Compound	Space group	System	Functional	Remark	Surface energy [J/m²]
VCr2Mn	I4/mmm	(100) surface, 8.0 Å film	r²SCAN-L	doubtful: it includes the strain energy of another functional's geometry	3.2
Be2 Li1 Na1 P2 (11-20)	P-3m1	7.3 Å thick film	LDA	doubtful: it includes the strain energy of another functional's geometry	0.9
Co5 Mo1 (10-10)	P-62m	15.1 Å thick film	HSEsol	doubtful: it includes the strain energy of another functional's geometry	1.6
Mo3 Nb4 V2 (11-20)	P-3m1	6.7 Å thick film	PBEsol	-	2.8
As2 Ba1 Li2 (100)	I4/mmm	6.7 Å thick film	r2SCAN	-	0.9
Lu2 O5 Ti1 (001)	Cmcm	5.1 Å thick film	vdW-DF	doubtful: it includes the strain energy of another functional's geometry	1.4
rutile GeO2	P42/mnm	(100) surface, 6.6 Å film	LDA	doubtful: it includes the strain energy of another functional's geometry	1.4
Zr2Ti2CN3	R3m	(11-20) surface, 6.3 Å film	PET-OMat-S (machine-learned potential)	-	2.6
Ga3AlBAs5	Cm	(010) surface, 7.7 Å film	mBEEF	doubtful: it includes the strain energy of another functional's geometry	0.6
AgCuTeO	P4/nmm	(100) surface, 3.8 Å film	PBEsol	-	0.3
Cd1 Cu2 S3 Se1 Si1 (010)	Cm	3.9 Å thick film	HSE06	-	0.4
HfB	Cmcm	(001) surface, 9.6 Å film	MACE-MPA-0 (machine-learned potential)	-	2.5
V3Cr2	I4/mmm	(001) surface, 21.8 Å film	optB86b-vdW	doubtful: it includes the strain energy of another functional's geometry	2.9
Nb4W3	R-3m	(0001) surface, 13.0 Å film	r2SCAN	-	3.3
Au3 Pd4 Sn2 (010)	C2/m	8.3 Å thick film	HISS	doubtful: it includes the strain energy of another functional's geometry	1.1
Na2 Pt1 S2 (100)	Cmc21	5.3 Å thick film	SevenNet-l3i5 (machine-learned potential)	-	1.0
Fe4 Ga1 Zn1 (110)	C2/m	3.5 Å thick film	HISS	doubtful: it includes the strain energy of another functional's geometry	1.8
Al1 Pd3 (101)	I4/mcm	6.7 Å thick film	PET-OMat-S (machine-learned potential)	-	1.3
Ca2 In1 Pd4 Sn1 (10-10)	P-3m1	11.8 Å thick film	AM05	doubtful: it includes the strain energy of another functional's geometry	1.3
Y3Sc2	C2/c	(001) surface, 12.4 Å film	PBEsol	-	1.3
Mo2 Ru1 Te4 (001)	P-1	14.1 Å thick film	HSE06	doubtful: it includes the strain energy of another functional's geometry	0.2
Ag1 Pd1 Si2 Sr1 (100)	I-4m2	8.7 Å thick film	r2SCAN	-	1.0
Mg3 S2 Se1 (010)	Cc	6.1 Å thick film	PET-MAD-S 1.6+D3(BJ) (machine-learned potential)	-	0.8
Pd2NiF8	C2/m	(100) surface, 13.4 Å film	WC	not the ground state; doubtful: it includes the strain energy of another functional's geometry	0.8
Hf1 Nb1 Sn1 (100)	I4/mmm	8.0 Å thick film	r²SCAN+SOC	doubtful: it includes the strain energy of another functional's geometry	2.1
Hf2CuSi4	Cmcm	(001) surface, 9.1 Å film	BEEF-vdW	doubtful: it includes the strain energy of another functional's geometry	1.9
Cd2 O1 Se1 (110)	I-42d	3.9 Å thick film	r2SCAN	-	0.4
Al1 Rh8 (110)	I4/mmm	17.0 Å thick film	PBEsol	-	2.6
Mo2 V7 W2 (100)	C2/m	16.2 Å thick film	PBEsol	-	3.4
Mo1 Nb1 V2 (110)	P4/mmm	8.7 Å thick film	r2SCAN	-	2.5
Mg1 Sc4 Y1 (101)	P4/mmm	9.6 Å thick film	r2SCAN	-	1.2
ThNiSi	I41md	(100) surface, 8.1 Å film	PBEsol	-	1.8